Computed values

optPBE-vdW predicts that a neutral Pd vacancy in Pd₃Te₈ [R3̄] (33-atom simulation cell) has a density of states N(E) averaged over approximately E_F ± 0.4 eV of 0.524 states/eV per atom.